Computed values

formula & symmetry & theory & remark & ΔH$_{mix}$ relative to MnFeAl$_2$ (P4/mmm) and MnNiAl$_2$ (P4/mmm) [meV/atom] \\
\hline
Al6 Fe1 Mn3 Ni2 & No. 65 & RPA@PBEsol & doubtful: it includes the strain energy of another functional's geometry & -7.166 \\